C4H6N4O3S2 (P-1), at 3 GPa / HISS (remark: doubtful) / mh* (harmonic average over directions): 5.920 mₑ
monoclinic B7N2P2As3 (No. 8) / r2SCAN+rVV10 / mh* (harmonic average over directions): 0.285 mₑ